Computed values

r²SCAN+U run on rhombohedral Ba4Mn3ZrO12 (R-3m) finished: mean vibrational wavenumber of the Ba sublattice = 103 cm⁻¹, mean vibrational wavenumber of the Mn sublattice = 342 cm⁻¹, mean vibrational wavenumber of the Zr sublattice = 232 cm⁻¹, mean vibrational wavenumber of the O sublattice = 410 cm⁻¹
r²SCAN+U run on orthorhombic manganese(II) tellurite (Pnma) finished: mean vibrational wavenumber of the Mn sublattice = 168 cm⁻¹, mean vibrational wavenumber of the Te sublattice = 182 cm⁻¹, mean vibrational wavenumber of the O sublattice = 392 cm⁻¹
r²SCAN+U run on CsUCl4 (C2/c) finished: mean vibrational wavenumber of the Cs sublattice = 50 cm⁻¹, mean vibrational wavenumber of the U sublattice = 88 cm⁻¹, mean vibrational wavenumber of the Cl sublattice = 153 cm⁻¹
r²SCAN+rVV10 run on Cs5As2Br12 (R-3m) finished: mean vibrational wavenumber of the Cs sublattice = 53 cm⁻¹, mean vibrational wavenumber of the As sublattice = 156 cm⁻¹, mean vibrational wavenumber of the Br sublattice = 89 cm⁻¹